## bare WC(0001), ending in W versus methylated amorphous SiO2 (a model of SiOCH), with 2.8 Si-CH3 and 1.4 OH per nm², initial uptake of tricarbonyl(2,3-dimethylbutadiene)ruthenium with no inhibitor, precursor partial pressure 10 Pa
transition-state theory on r²SCAN+rVV10 (no better than guessing on published processes) results
remark: this method missed its lab check on sticking probabilities; first steps on ideal surfaces, not a film's selectivity; one patch of a glass that a learned potential made; the slab may have a lower form; this approach missed its lab check on selectivity; uptake on SiOCH may be too low; uptake on WC(0001) may be too high
log10 of the uptake rate on WC(0001) over that on SiOCH (150 °C): 13.3